DFT results

Compound; Space group; System; Theory; Result
ordered Hf0.5Ti0.5S2; P-3m1; -1% biaxial strain in the (0001) plane; PBE+D3(BJ); "cell length a 3.464 Å; c-axis length 11.31 Å; density 5.011 g/cm3; mean NN distance 2.473 Å; shortest S nearest-neighbour distance 2.434 Å; maximum first-shell bond length around sulfur 2.513 Å"
In5P3Bi2; I-4m2; -; DFT (r2SCAN); "elastic stiffness c44 27.73 GPa; Poisson's ratio from the Hill-averaged bulk and shear moduli 0.303; longitudinal acoustic velocity (polycrystalline average) 3.743 km/s; speed of sound (shear waves, polycrystal) 1.989 km/s; Debye temperature from elastic wave velocities 212.1 K"